Calculated properties

Mg2VN3 [Pna21] by r²SCAN => mass density 3.25 g/cm^3, E_hull (compound itself excluded from the hull) 6 meV atom⁻¹, cohesion energy 4.90 eV/atom
LiCu2B [No. 63] by r2SCAN+rVV10 => mass density 5.98 g/cm^3, cohesion energy 3.97 eV/atom, total DOS at the Fermi energy 0.24 per eV per atom
IrPt4Al2Si [No. 55] by r²SCAN => mass density 15.38 g/cm^3, E_hull (compound itself excluded from the hull) 118 meV atom⁻¹, cohesion energy 6.00 eV/atom, total DOS at the Fermi energy 0.29 per eV per atom
Ti28Al16N17 [No. 156] by r²SCAN => mass density 4.28 g/cm^3, E_hull (compound itself excluded from the hull) 29 meV atom⁻¹, cohesion energy 5.74 eV/atom, total DOS at the Fermi energy 0.41 per eV per atom